* gaseous NBr2⁻, triplet, in loosely held pieces, anion of: nitrogen dibromide: ωB97X-D3(BJ) d_min(N–Br) 1.770 Å, Br–N–Br angle 0 °